Calculated properties

## Fe<sub>2</sub>GeMn<sub>4</sub>Si (space group P-4m2), at p = 4 GPa
r2SCAN meta-GGA results
remark: doubtful
magnetic moment: 0.50 μ_B/atom